{"compound": "bulk MgF2", "space_group": "P42/mnm", "system": "etch reaction MgF2(s) + CF3COOH(g) → MgF(CF3COO)(g) + HF(g)", "method": "HSE06-D3(BJ)//r2SCAN+rVV10", "remark": "only r2SCAN+rVV10 has a lab check's verdict", "overall reaction energy per atom removed [eV]": 3.77}
{"compound": "amorphous InGaZnO_x (In/Ga/Zn molar ratio 1/2/1)", "system": "In atom (bonded to 6 O at 2.14 to 2.29 Å), non-defective cell, melt-quench realization 7", "method": "r2SCAN meta-GGA", "remark": "such values missed their lab check, which had only other elements; a learned potential made the glass", "C_Q(¹¹⁵In) [MHz]": -142, "EFG tensor asymmetry": 0.57}
{"compound": "amorphous phase of Ta3N5", "system": "reaction Ta-N + HBr → Ta-Br + H-N of one molecule with one Ta-N bond, at a typical 2.18 Å bond making Ta–N–Ta angles of 92° and 95°, target Ta bonded to 6 N, leaving N to 3 Ta", "method": "r2SCAN+rVV10", "remark": "a learned potential made the glass", "calculated HOMO–LUMO gap at Γ of the initial molecule-free cell [eV]": 1.68}
{"compound": "orthorhombic (Pca2_1) Hf0.5Zr0.5O2(001) ferroelectric capacitor with Mo(110) electrodes at zero bias", "system": "8 cation planes thick, ordered alloy, bcc Mo strained to fit the film, abrupt single-domain model, polarization counted from cubic fluorite, with W in place of the metal of the electrode's first plane at its top interface, at the bottom electrode", "method": "PBEsol on r2SCAN+rVV10 geometries", "remark": "the same calculation in r2SCAN+rVV10 missed its lab check; includes any change in the interface's bonding", "electron barrier with polarization pointing away from the electrode minus that with it pointing toward the electrode [eV]": -0.04}
{"compound": "Ge dangling bond backed by two Si and one Ge near the interface of SiO2 on relaxed Si0.5Ge0.5(001)", "system": "0.5 Å into the Si0.5Ge0.5 from interface 2, total charge 0, reaction: Ge• + H2 → Ge-H + H", "method": "RPBE", "remark": "one path at one site in one model; the same calculation in HSE06 missed its lab check", "ΔE_rxn (separated reactants → separated products) [eV]": 1.62}
{"compound": "wurtzite AlN", "system": "S_N-Mg_Al complex, charge +1, spin 1/2, about Cs symmetry, nucleus: S with 3 Al at 2.19 to 2.22 Å and 1 Mg at 2.35 Å, part of the defect, 3.16 Å from the atom with the most spin", "method": "DD-PBE0 on HSE06 geometries", "Voronoi spin population of the atom [electrons]": 0.052}
{"compound": "aqueous [Al(C6H4O2)3]³⁻", "system": "octahedral, singlet, ligand bound by 6 phenolic O; ligand, in any protonation state: catecholate", "method": "B3LYP-D4/C-PCM with no outer waters", "maximum harmonic frequency ω_max [cm-1]": 3181}
{"compound": "diamond cubic Si", "space_group": "Fd-3m, no. 227", "system": "Cr_i-C_Si complex, total magnetic moment 5 μB for q = +1 and 4 μB for q = 0, metastable configuration at q = +1", "method": "r2SCAN meta-GGA", "remark": "the pair isn't bound at some charges; the carrier changes its orbital on the way; from an extrapolated curve; such barriers missed their lab check, and real ones can be far lower", "classical electron trapping barrier from configuration-coordinate potential energy curves, defect charge +1 before capture [eV]": 0.01, "Eb (Marcus), electron capture, q = +1 [eV]": 0.01, "Marcus barrier for hole capture in charge state 0 [eV]": 0.04}
{"compound": "solid Cr(C5H4Me)2", "system": "crystalline molecular solid, P21/c symmetry, primitive-cell Z = 4", "method": "r2SCAN+rVV10//rev-vdW-DF2", "remark": "the same calculation in rev-vdW-DF2 missed its lab check on differences between like compounds", "Δ_subH at 298 K [kJ mol⁻¹]": 93.4}
{"compound": "TS(Pt(CH3)2(CO) + H2O → PtH(CH3)2(OH)(CO), gas-phase oxidative addition)", "system": "on the singlet surface", "method": "ωB97X-D3(BJ)", "unsigned imaginary frequency νi [cm-1]": 790, "net Hirshfeld charge on the first reactant moiety [e]": 0.21}
{"compound": "gas-phase ligand exchange between WH2Br3 and SiH4 to form WH3Br2 and SiH3Br", "method": "CCSD(T)//ωB97X-D3(BJ)", "remark": "not checked against measurements; strong spin-orbit coupling is left out; its basis overbinds saddles with such heavy atoms, so the barrier is probably too low", "ΔH‡(298 K) relative to separated reactants on the doublet surface [kJ mol⁻¹]": 59.0}
{"compound": "the reaction NH3* → NH2* + H* on Sc/Si-terminated ScSi(010) (axes c < a < b)", "method": "harmonic transition-state theory on rev-vdW-DF2", "remark": "this method missed its lab check on barriers", "base-10 logarithm of the forward reaction rate constant in s⁻¹ at 200 °C": 2.9, "base-10 logarithm of the forward reaction rate constant in s⁻¹ at 300 °C": 4.5, "base-10 logarithm of the forward reaction rate constant in s⁻¹ at 400 °C": 5.7, "log10 of the reverse reaction rate per site in s⁻¹ at unit coverages and 300 °C": -1.9, "log10 of the reactive uptake coefficient per gas-surface collision at T = 300 °C": -1.7}
{"compound": "a-InGaZnO4 surface at a coverage of 6.9 OH/nm²", "system": "band of the bend of OH bonded to Ga (the lower in wavenumber of 2 such; one mode per cell) at the reacting site before the step O-H* + MoO2Cl2 → O-MoO2Cl* + HCl, cell covering 1.2 square nanometres", "method": "rev-vdW-DF2", "remark": "such values missed their lab check in r2SCAN+rVV10; one small patch, and a learned potential made the glass", "harmonic frequency [cm-1]": 824}
{"compound": "aqueous cleavage of the Ge-O bond of GeH2(GeH3)-OH (a cluster model of germanium) by acid hydrolysis with H3O⁺", "system": "3 additional explicit water molecules, 1 M etchant, associative mechanism", "method": "ωB97M-V/C-PCM//B3LYP-D4", "remark": "this method missed its lab check; no saddle was found, so a constrained structure stands in for it", "free energy of the Ge–O bond-forming transition state TS1 relative to the isolated reactants at 25 °C [kJ mol⁻¹]": 42.5, "Gibbs free energy of TS2 (Ge–O bond cleavage) relative to the separated reactants at 25 °C [kJ mol⁻¹]": 38.6}
{"compound": "reaction 3/2 Ti(N(CH3)2)2Cl2(g) + 5 Al(C2H5)3(g) → TiAl(s) + 3 Al(N(CH3)2)(C2H5)2(g) + Al(C2H5)2Cl(g) + 1/2 TiCl4(g) + 7/2 C2H4(g) + 7/2 C2H6(g)", "method": "rev-vdW-DF2", "remark": "this method missed its lab check, putting depositions too far uphill", "ΔE_elec of reaction [eV]": 0.55, "free energy change of the reaction at 200 °C, 1 bar of each gas [eV]": -2.34, "free energy change of the reaction at 300 °C, 1 bar of each gas [eV]": -2.91, "free energy change of the reaction at 400 °C, 1 bar of each gas [eV]": -3.46}
{"compound": "Nb", "space_group": "Im-3m", "system": "free-standing 1.17 nm thick (110) film, 5 atomic layers, with 6.4 N atoms/nm² adsorbed in an ordered layer on the top face", "method": "PBEsol on rescaled r2SCAN geometries", "remark": "not checked against measurements", "E_ads per N atom (vs. ½ N2, negative = exothermic, ZPE excluded) [eV]": -1.86}
{"compound": "the reaction HCOOH* → HCOO* + H* on Ir(111) precovered with 1.9 (Cp) per nm²", "system": "1.61 nm² cell", "method": "rev-vdW-DF2", "remark": "the layer has a lower arrangement that the search missed", "O-H bond length in the transition state (breaking bond) [Å]": 1.30, "magnitude of the imaginary frequency at the transition state in the rigid-slab approximation [cm-1]": 881, "net charge on the adsorbate at the saddle point (Bader partitioning) [e]": -0.27, "zero-point vibrational energy correction to the forward reaction barrier [eV]": -0.15}
{"compound": "Ga2O3 (amorphous)", "system": "O atom (bonded to 3 Ga; 3.65 Å from the defect) at an O vacancy holding two H (charge 0; as two H on metals; the missing O was bonded to 3 Ga; nearest metals Ga at 1.6 Å, Ga at 2.0 Å, Ga at 2.1 Å, Ga at 3.0 Å and Ga at 3.6 Å)", "method": "LAK on r2SCAN geometries", "remark": "such values missed their lab check; a learned potential made the glass", "oxygen-17 quadrupolar coupling C_Q [MHz]": 4.97}
{"compound": "TaP", "space_group": "I41md, no. 109", "system": "freestanding 0.57-nm-thick (001)-oriented thin film, asymmetric slab of 4 atomic layers, ordered H adlayer (9 atoms/nm²) on the Ta-terminated top surface, 300 K, transport along the higher-conductivity in-plane <100> direction", "method": "RPBE on rescaled r2SCAN geometries", "remark": "not checked against measurements; the relaxation wasn't fully converged; functionals differ widely on its moments; another spin state competes", "width-normalised Sharvin conductance GSh/W [G₀/nm]": 4.95, "ballistic electrical conductance divided by cross-section area [×10¹⁵ S/m²]": 0.668, "Sharvin conductance per unit area relative to the bulk value": 13.2, "CRTA conductivity divided by the bulk value at identical τ": 8.52, "ballistic conductance relative to the clean film along the same crystal direction": 0.984}
{"compound": "reactant-side complex (gas-phase protolysis, NbCl5 + PH3 → Nb(PH2)Cl4 + HCl)", "system": "spin singlet", "method": "ωB97X-D3(BJ)", "distance between the H and Cl atoms that become bonded in the reaction [Å]": 3.19, "bond order (Mayer) of the H–Cl bond formed on going from reactants to products": 0.00}
{"compound": "4H-SiC", "space_group": "P63mc", "system": "Pt on Si's site, 4H polytype, charge -1, spin 3/2, on the hexagonal site of Si, about C3v symmetry, nucleus: Si with 4 C at 1.87 to 1.89 Å, 6.19 Å from the atom with the most spin, mean of 3 alike", "method": "HSE06 hybrid DFT", "remark": "the isotropic part lacks core polarization", "²⁹Si HFC Axx (principal value of smallest magnitude) [MHz]": -2.15, "²⁹Si A-tensor principal component of second-largest magnitude [MHz]": -2.17, "silicon-29 hyperfine interaction along the principal axis of strongest coupling [MHz]": -2.69}
{"compound": "solid Os(C10H22N2)O2 (C10H22N2 has SMILES CC(C)(C)[N-]CC[N-]C(C)(C)C)", "system": "molecular crystal, space group Pbcn, 4 formula units per primitive cell", "method": "rev-vdW-DF2", "remark": "this method missed its lab check on differences between like compounds; probably too high, as the crystal has no thermal expansion or disorder", "ΔS_subl (T = 298 K, P = 1 bar) [J/(mol K)]": 219}
{"compound": "amorphous Si3N4 with NH2 and NH (rearranged configuration)", "system": "one impact of a neutral 5 eV Cl atom, incident normal to the surface, aimed at a point 0.1 Å from the highest Si atom, on a line 0.60 Å from H 0.7 Å above the top and 0.66 Å from N at the top, slab at 0 K, depths below the host's highest atom, with negative values above it", "method": "r2SCAN molecular dynamics", "remark": "the total energy wasn't well conserved; one trajectory, not a mean; a learned potential made the glass", "slab kinetic energy at 1.3 fs [eV]": 0.00, "slab kinetic energy at 13.3 fs [eV]": 0.05, "slab kinetic energy at 25.3 fs [eV]": 0.08, "slab kinetic energy at 39.2 fs [eV]": 1.80, "slab kinetic energy at 58.4 fs [eV]": 2.10, "slab kinetic energy at 80.2 fs [eV]": 1.55}
{"compound": "COH(a) → CO(a) + H(a) on the Pt(111) facet", "method": "harmonic transition-state theory on RPBE//rev-vdW-DF2", "base-10 logarithm of the forward reaction rate constant in s⁻¹ at 200 °C": 3.6, "base-10 logarithm of the forward reaction rate constant in s⁻¹ at 300 °C": 5.2, "base-10 logarithm of the forward reaction rate constant in s⁻¹ at 400 °C": 6.4, "log10 of the reverse reaction rate per site in s⁻¹ at unit coverages and 300 °C": -0.4}